Simulation summary

α-Al2O3 (space group No. 167), H-vacancy pair (H_{i}–V_{O}), charge state +1, C2 symmetry by PBEsol at r2SCAN's lattice (remark: the H fills the vacancy) => mean separation of the defect's hydrogen atom from 2 neighbouring aluminum atoms 1.907 angstrom